Computed values

DFT-r2SCAN predicts that Fe_{C} in zincblende CSi (charge +3, 3 unpaired electrons, Fe relaxed off the site, like an interstitial beside a vacancy) has a displacement of Fe from the lattice site of 1.54 Å.